Calculated properties

1. ordered Mg0.75Zn0.25O in C2/m, no. 12, ordered, space group C2/m, 46% unlike pairs: GGA-PBE enthalpy of formation -2.38 eV atom⁻¹
2. Na2Sb2O3Se in Imm2, no. 44: GGA-PBE enthalpy of formation -1.08 eV atom⁻¹
3. Mn5Se8 in C2/m, no. 12: GGA-PBEsol enthalpy of formation -0.41 eV atom⁻¹
4. ScInSi2O7 in C2/m, no. 12: GGA-PBEsol enthalpy of formation -2.81 eV atom⁻¹
5. FeTaO2S2 in P2/m: GGA-PBEsol enthalpy of formation -1.35 eV atom⁻¹
6. Al7PAs6 in Imm2, no. 44: LDA (remark: doubtful: it includes the strain energy of another functional's geometry) enthalpy of formation -0.47 eV atom⁻¹
7. Sr4MgHf3O10 in I-4m2, no. 119: GGA-PBEsol enthalpy of formation -3.05 eV atom⁻¹
8. Cs2PdAgF6 in Fm-3m, no. 225: PET-MAD-S 1.6 (machine-learned potential) enthalpy of formation -2.16 eV atom⁻¹
9. ordered PdGe0.5Si0.5 in C222, no. 21: GGA-PBEsol enthalpy of formation -0.31 eV atom⁻¹
10. Sc3InN4 in C2/m, C2/m order with 42% unlike pairs: PET-MAD-S 1.6 (machine-learned potential) enthalpy of formation -1.64 eV atom⁻¹
11. γ′-Fe4C in Pm-3m, no. 221: GGA-PBE enthalpy of formation 0.10 eV atom⁻¹
12. InLi3S2 in Cmme, no. 67: GGA-PBEsol enthalpy of formation -0.71 eV atom⁻¹